Simulation summary

1. KTlI2 (R-3m, #166): GGA-PBEsol Voigt–Reuss–Hill shear modulus 6.37 GPa, E_Hill 16.71 GPa, C11 23.10 GPa, C12 8.21 GPa, C13 12.97 GPa
2. Ta3SnO8 (P2, #3): r²SCAN computed energy band gap 0.00 eV